Relaxed structures from a DFT study of atomic H adsorbed on Al-terminated Al3Ta(110) precovered with 7.2 Br per nm²

They can include metastable forms and reference structures, such as a clean host or a free molecule. Learned potentials proposed many of the starting structures, and made any amorphous part.

A slab (Al66Br10HTa18), relaxed in rev-vdW-DF2 with the first 48 atoms held:
95
Lattice="10.8783 0 0 -2.7196 12.8247 0 0 0 25" pbc="T T F"
Al 1.36 2.138 6
Al 4.079 2.138 6
Al 6.799 2.138 6
Al 9.518 2.138 6
Al -1.36 6.412 6
Al 1.36 6.412 6
Al 4.079 6.412 6
Al 6.799 6.412 6
Al -1.36 10.687 6
Al 1.36 10.687 6
Al 4.079 10.687 6
Al 6.799 10.687 6
Al 0 0 7.36
Ta 2.72 0 7.36
Al 5.439 0 7.36
Ta 8.159 0 7.36
Ta 0 4.275 7.36
Al 2.72 4.275 7.36
Ta 5.439 4.275 7.36
Al 8.159 4.275 7.36
Al 0 8.55 7.36
Ta 2.72 8.55 7.36
Al 5.439 8.55 7.36
Ta 8.159 8.55 7.36
Al 1.36 2.138 8.72
Al 4.079 2.138 8.72
Al 6.799 2.138 8.72
Al 9.518 2.138 8.72
Al -1.36 6.412 8.72
Al 1.36 6.412 8.72
Al 4.079 6.412 8.72
Al 6.799 6.412 8.72
Al -1.36 10.687 8.72
Al 1.36 10.687 8.72
Al 4.079 10.687 8.72
Al 6.799 10.687 8.72
Ta 0 0 10.079
Al 2.72 0 10.079
Ta 5.439 0 10.079
Al 8.159 0 10.079
Al 0 4.275 10.079
Ta 2.72 4.275 10.079
Al 5.439 4.275 10.079
Ta 8.159 4.275 10.079
Ta 0 8.55 10.079
Al 2.72 8.55 10.079
Ta 5.439 8.55 10.079
Al 8.159 8.55 10.079
Al 4.069 2.153 11.416
Al 6.816 2.16 11.439
Al 1.366 6.39 11.4
Al 4.08 6.402 11.426
Al 6.788 6.438 11.416
Al -1.353 10.696 11.407
Al 6.786 10.696 11.406
Al 1.351 2.149 11.469
Al 9.533 2.143 11.451
Al -1.358 6.427 11.456
Al 1.353 10.642 11.592
Al 4.073 10.649 11.575
Ta 5.443 4.305 12.711
Ta 2.72 8.421 12.701
Ta 8.148 8.588 12.726
Ta 2.719 0.035 12.759
Ta 8.145 0.025 12.757
Ta 0.01 4.263 12.816
Al 5.435 0.004 12.885
Al 2.745 4.309 12.897
Al 5.428 8.559 12.94
Al 10.87 0.022 12.953
Al 8.157 4.303 13.013
Al -0.008 8.547 12.964
Al 4.104 2.199 14.099
Al 1.319 6.411 14.107
Al 6.832 6.429 14.113
Al -1.364 10.695 14.08
Al 6.789 10.694 14.076
Al 9.407 2.091 14.208
Al 6.748 2.219 14.153
Al 9.495 6.434 14.246
Al 1.393 2.13 14.256
Al 4.098 6.412 14.261
H 0.297 3.778 14.567
Br 2.718 9.826 15.026
Al 1.013 11.888 15.021
Al 4.414 11.885 15.018
Br -0.103 1.409 16.167
Br 3.137 2.667 16.279
Br 7.571 2.893 16.323
Br 2.384 6.142 16.256
Br 5.817 6.824 16.273
Br -0.575 10.717 16.519
Br 6.018 10.743 16.522
Br -1.25 6.645 16.574
Br 2.726 12.701 16.721

A slab (Al66Br10HTa18), relaxed in rev-vdW-DF2 with the first 48 atoms held:
95
Lattice="10.8783 0 0 -2.7196 12.8247 0 0 0 25" pbc="T T F"
Al 1.36 2.138 6
Al 4.079 2.138 6
Al 6.799 2.138 6
Al 9.518 2.138 6
Al -1.36 6.412 6
Al 1.36 6.412 6
Al 4.079 6.412 6
Al 6.799 6.412 6
Al -1.36 10.687 6
Al 1.36 10.687 6
Al 4.079 10.687 6
Al 6.799 10.687 6
Al 0 0 7.36
Ta 2.72 0 7.36
Al 5.439 0 7.36
Ta 8.159 0 7.36
Ta 0 4.275 7.36
Al 2.72 4.275 7.36
Ta 5.439 4.275 7.36
Al 8.159 4.275 7.36
Al 0 8.55 7.36
Ta 2.72 8.55 7.36
Al 5.439 8.55 7.36
Ta 8.159 8.55 7.36
Al 1.36 2.138 8.72
Al 4.079 2.138 8.72
Al 6.799 2.138 8.72
Al 9.518 2.138 8.72
Al -1.36 6.412 8.72
Al 1.36 6.412 8.72
Al 4.079 6.412 8.72
Al 6.799 6.412 8.72
Al -1.36 10.687 8.72
Al 1.36 10.687 8.72
Al 4.079 10.687 8.72
Al 6.799 10.687 8.72
Ta 0 0 10.079
Al 2.72 0 10.079
Ta 5.439 0 10.079
Al 8.159 0 10.079
Al 0 4.275 10.079
Ta 2.72 4.275 10.079
Al 5.439 4.275 10.079
Ta 8.159 4.275 10.079
Ta 0 8.55 10.079
Al 2.72 8.55 10.079
Ta 5.439 8.55 10.079
Al 8.159 8.55 10.079
Al 1.35 2.142 11.442
Al 4.077 2.146 11.413
Al 9.529 2.146 11.434
Al 6.813 2.155 11.443
Al 1.374 6.39 11.395
Al 6.783 6.444 11.416
Al -1.348 10.702 11.405
Al 6.79 10.703 11.406
Al -1.363 6.427 11.462
Al 4.078 6.39 11.454
Al 1.362 10.644 11.597
Al 4.074 10.657 11.573
Ta -0.003 4.274 12.739
Ta 2.735 8.422 12.702
Ta 8.164 8.611 12.72
Ta 2.728 0.043 12.763
Ta 8.158 0.041 12.763
Ta 5.429 4.302 12.774
Al 5.448 0.02 12.887
Al 2.686 4.262 12.89
Al 5.445 8.588 12.924
Al 0.003 0.043 12.965
Al 8.176 4.31 13.043
Al 0.005 8.54 12.969
Al 4.098 2.185 14.116
Al 1.333 6.384 14.088
Al 6.924 6.509 14.089
Al -1.348 10.703 14.078
Al 6.806 10.712 14.078
Al 1.379 2.147 14.241
Al 6.809 2.231 14.189
Al 9.496 2.158 14.18
Al -1.33 6.411 14.26
Al 4.103 6.469 14.289
H 5.025 4.82 14.492
Br 2.725 9.827 15.018
Al 1.02 11.886 15.029
Al 4.434 11.91 15.034
Br -0.096 1.591 16.238
Br 2.43 6.098 16.243
Br 5.832 6.926 16.208
Br 3.269 2.633 16.32
Br 7.402 2.86 16.412
Br -0.581 10.724 16.519
Br 6.053 10.786 16.529
Br -1.256 6.619 16.595
Br 2.728 12.642 16.746

A slab (Al66Br10HTa18), relaxed in rev-vdW-DF2 with the first 48 atoms held:
95
Lattice="10.8783 0 0 -2.7196 12.8247 0 0 0 25" pbc="T T F"
Al 1.36 2.138 6
Al 4.079 2.138 6
Al 6.799 2.138 6
Al 9.518 2.138 6
Al -1.36 6.412 6
Al 1.36 6.412 6
Al 4.079 6.412 6
Al 6.799 6.412 6
Al -1.36 10.687 6
Al 1.36 10.687 6
Al 4.079 10.687 6
Al 6.799 10.687 6
Al 0 0 7.36
Ta 2.72 0 7.36
Al 5.439 0 7.36
Ta 8.159 0 7.36
Ta 0 4.275 7.36
Al 2.72 4.275 7.36
Ta 5.439 4.275 7.36
Al 8.159 4.275 7.36
Al 0 8.55 7.36
Ta 2.72 8.55 7.36
Al 5.439 8.55 7.36
Ta 8.159 8.55 7.36
Al 1.36 2.138 8.72
Al 4.079 2.138 8.72
Al 6.799 2.138 8.72
Al 9.518 2.138 8.72
Al -1.36 6.412 8.72
Al 1.36 6.412 8.72
Al 4.079 6.412 8.72
Al 6.799 6.412 8.72
Al -1.36 10.687 8.72
Al 1.36 10.687 8.72
Al 4.079 10.687 8.72
Al 6.799 10.687 8.72
Ta 0 0 10.079
Al 2.72 0 10.079
Ta 5.439 0 10.079
Al 8.159 0 10.079
Al 0 4.275 10.079
Ta 2.72 4.275 10.079
Al 5.439 4.275 10.079
Ta 8.159 4.275 10.079
Ta 0 8.55 10.079
Al 2.72 8.55 10.079
Ta 5.439 8.55 10.079
Al 8.159 8.55 10.079
Al 9.532 2.143 11.449
Al 4.069 2.153 11.416
Al 6.816 2.16 11.439
Al 1.366 6.391 11.4
Al 4.08 6.402 11.426
Al 6.788 6.438 11.416
Al -1.353 10.696 11.407
Al 6.786 10.696 11.406
Al 1.351 2.149 11.469
Al -1.358 6.427 11.456
Al 1.353 10.642 11.592
Al 4.073 10.649 11.575
Ta 5.443 4.305 12.711
Ta 2.72 8.421 12.701
Ta 8.148 8.589 12.726
Ta 2.718 0.035 12.759
Ta 8.145 0.024 12.757
Ta 0.011 4.264 12.816
Al 5.434 0.005 12.886
Al 2.745 4.311 12.895
Al 5.428 8.559 12.94
Al 10.87 0.022 12.952
Al 8.158 4.302 13.016
Al -0.008 8.547 12.964
Al 4.102 2.2 14.098
Al 1.319 6.412 14.106
Al 6.832 6.429 14.113
Al -1.364 10.695 14.08
Al 6.788 10.694 14.076
Al 9.405 2.088 14.206
Al 6.747 2.221 14.155
Al 9.494 6.435 14.246
Al 1.39 2.13 14.257
Al 4.098 6.412 14.261
H 0.318 3.785 14.567
Br 2.718 9.827 15.027
Al 1.011 11.888 15.022
Al 4.413 11.886 15.019
Br -0.107 1.413 16.168
Br 3.135 2.666 16.279
Br 7.565 2.892 16.326
Br 2.384 6.142 16.255
Br 5.817 6.824 16.273
Br -0.577 10.717 16.519
Br 6.018 10.744 16.521
Br -1.25 6.647 16.574
Br 2.724 12.701 16.721

A slab (Al66Br10HTa18), relaxed in rev-vdW-DF2 with the first 48 atoms held:
95
Lattice="10.8783 0 0 -2.7196 12.8247 0 0 0 25" pbc="T T F"
Al 1.36 2.138 6
Al 4.079 2.138 6
Al 6.799 2.138 6
Al 9.518 2.138 6
Al -1.36 6.412 6
Al 1.36 6.412 6
Al 4.079 6.412 6
Al 6.799 6.412 6
Al -1.36 10.687 6
Al 1.36 10.687 6
Al 4.079 10.687 6
Al 6.799 10.687 6
Al 0 0 7.36
Ta 2.72 0 7.36
Al 5.439 0 7.36
Ta 8.159 0 7.36
Ta 0 4.275 7.36
Al 2.72 4.275 7.36
Ta 5.439 4.275 7.36
Al 8.159 4.275 7.36
Al 0 8.55 7.36
Ta 2.72 8.55 7.36
Al 5.439 8.55 7.36
Ta 8.159 8.55 7.36
Al 1.36 2.138 8.72
Al 4.079 2.138 8.72
Al 6.799 2.138 8.72
Al 9.518 2.138 8.72
Al -1.36 6.412 8.72
Al 1.36 6.412 8.72
Al 4.079 6.412 8.72
Al 6.799 6.412 8.72
Al -1.36 10.687 8.72
Al 1.36 10.687 8.72
Al 4.079 10.687 8.72
Al 6.799 10.687 8.72
Ta 0 0 10.079
Al 2.72 0 10.079
Ta 5.439 0 10.079
Al 8.159 0 10.079
Al 0 4.275 10.079
Ta 2.72 4.275 10.079
Al 5.439 4.275 10.079
Ta 8.159 4.275 10.079
Ta 0 8.55 10.079
Al 2.72 8.55 10.079
Ta 5.439 8.55 10.079
Al 8.159 8.55 10.079
Al 1.339 2.14 11.429
Al 4.074 2.157 11.441
Al 6.809 2.16 11.414
Al 1.374 6.389 11.401
Al 4.079 6.404 11.427
Al 6.786 6.443 11.411
Al -1.352 10.697 11.409
Al 6.788 10.695 11.407
Al 9.522 2.142 11.469
Al -1.357 6.428 11.451
Al 1.36 10.646 11.605
Al 4.07 10.65 11.572
Ta -0.005 4.273 12.735
Ta 5.433 4.316 12.701
Ta 2.727 8.421 12.702
Ta 8.155 8.584 12.723
Ta 2.722 0.048 12.766
Al 5.433 0.034 12.91
Ta 8.153 0.04 12.857
Al 2.713 4.295 12.941
Al 5.431 8.553 12.937
Al 0.009 0.018 12.96
Al 8.161 4.339 12.966
Al -0.001 8.536 12.965
Al 6.714 2.297 14.084
Al 1.309 6.39 14.106
Al 6.831 6.436 14.108
Al 6.85 10.643 14.078
Al -1.327 10.697 14.082
Al 1.367 2.162 14.164
Al 4.067 2.238 14.185
Al 9.507 6.423 14.245
Al 9.504 2.256 14.275
Al 4.095 6.394 14.265
H 8.309 0.425 14.65
Br 2.679 9.764 15.049
Al 4.359 11.685 14.979
Al 0.995 11.973 15.059
Br 0.095 1.48 16.208
Br 7.741 2.835 16.223
Br 2.378 6.102 16.255
Br 5.811 6.794 16.273
Br 3.482 2.666 16.453
Br 6.029 10.672 16.484
Br -0.562 10.761 16.542
Br -1.289 6.605 16.583
Br 2.825 12.645 16.709
